Simulation summary

Formula, Symmetry, Theory, Result
sodium stannate (Na₂SnO₃), "C2/c, No. 15", G0W0 from r²SCAN, "computed direct–fundamental quasiparticle gap difference (G₀W₀, electron–hole interaction neglected) 0.07 eV"
K₃O₁₀Sc₃Zr₂, "Cm, No. 8", r²SCAN+rVV10, energy relative to the most stable decomposition products 24 meV atom⁻¹